Computed values

compound	system	theory	remark	shortest bond length Hf-C [Å]	longest bond length Hf-C [Å]	bond length Hf-O (to the surface) [Å]	height above the adsorbate-free surface's top heavy atom [Å]
dried amorphous SiO2, with strained, exposed Si and 1.4 free OH per nm²	Hf atom (in C11H13Hf; bonded to 11 C, and to O of the surface) of reacted HfCp2Me2 (split into C11H13Hf (on O) and CH3 (on Si)), coverage 0.69 per nm²	r2SCAN+rVV10	one small patch, and a learned potential made the glass; the surface is metastable, as it has a lower form; other products may be lower	2.25	2.53	1.96	1.7